HSE run on Ag2Al (100) [P4/nmm], thickness t = 10.0 Å finished: computed band gap = 0.00 eV
r²SCAN run on AgAu3Hg4Se4 [P-1] (remark: doubtful: it relaxed to a cell whose proportions differ from the given one's by over 8%) finished: computed band gap = 0.80 eV
WC run on PuRu (110) [Pm-3m], thickness t = 4.7 Å (remark: doubtful) finished: computed band gap = 0.00 eV
LDA run on Mg13Mn (110) [C2/m], thickness t = 14.2 Å (remark: not the ground state) finished: computed band gap = 0.00 eV
HSE run on Sc4CBi2 [I4/mmm] finished: computed band gap = 0.00 eV
HSEsol run on MgSc2MnO6 (11-20) [R-3], thickness t = 5.3 Å finished: computed band gap = 2.80 eV
HISS+SOC run on Ge3S2I2 [C2/m], sheet, 1 ML finished: computed band gap = 1.93 eV
HSE run on PtGeS (100) [Pca21], thickness t = 5.9 Å finished: computed band gap = 1.73 eV
GGA-PBEsol run on UReO6 [P4/mmm] finished: computed band gap = 0.00 eV
mBEEF run on TaPd2Zn [P4/mmm] finished: computed band gap = 0.00 eV
HSE12s run on LaBiO2Se (110) [P21/m], thickness t = 10.3 Å finished: computed band gap = 2.81 eV
HSE run on Ir2Pt (100) [I4/mmm], thickness t = 9.6 Å finished: computed band gap = 0.00 eV
sX-LDA run on HfNAt [Pmmn] finished: computed band gap = 1.52 eV
SG4 run on YRhGa (010) [Pnma], thickness t = 6.4 Å finished: computed band gap = 0.00 eV
HSE12 run on Bi6Cu2SiGeSe14 [P3] finished: computed band gap = 2.12 eV
MS-PBEl run on Ti3Ir2PdZnIn2 [Amm2] finished: computed band gap = 0.00 eV
MVS run on ZrCoZn (10-10) [P-62m], thickness t = 5.9 Å finished: computed band gap = 0.00 eV
HLE17 run on CoPt [P4/nmm] finished: computed band gap = 0.00 eV [measured: CoPt (P4/mmm): band gap 0 eV (metallic, no gap)]
HSE run on HfPt2Au (110) [P4/mmm], thickness t = 12.2 Å finished: computed band gap = 0.00 eV
r²SCAN+D3(BJ) run on CaLa2Zn (001) [Immm], thickness t = 12.3 Å finished: computed band gap = 0.00 eV
HSE run on RuPdGa2, (110) film, slab thickness of about 9 Å finished: computed band gap = 0.00 eV
LDA+U run on KUF6 [R-3] finished: computed band gap = 4.14 eV
HSE run on Sc3Ru2PdIn3 [P-62m] finished: computed band gap = 0.00 eV
r²SCAN+D3(BJ)-ATM run on Mg2CdZnSe4 [P3m1], (11-20) surface, 4.2 Å film finished: computed band gap = 3.20 eV
r²SCAN run on Mg2Ge2PSb2As [C2] finished: computed band gap = 0.83 eV
r²SCAN+rVV10 run on Mn2SnF6 (11-20) [P-31m], thickness t = 11.1 Å finished: computed band gap = 3.03 eV
GGA-PBEsol run on YScTa2Ir4Sb2P2 [Pm] finished: computed band gap = 0.50 eV
HSE run on CsRb4I5 [R-3m], (11-20) surface, 7.8 Å film finished: computed band gap = 4.13 eV
HSE run on Li2Ba2SbBi [P-6m2], (11-20) surface, 4.9 Å film finished: computed band gap = 1.06 eV
HSE run on PtPd3Ag2, (001) film, thickness t ≈ 8 Å (ordered-cell indices), Cd substitution at the outermost Ag sites finished: computed band gap = 0.00 eV
HSE run on Pd2Au4In3, (001) film, thickness t ≈ 8 Å (ordered-cell indices), Sn substitution at the outermost In sites finished: computed band gap = 0.00 eV
r²SCAN run on LuScC3N6 [R3] finished: computed band gap = 3.60 eV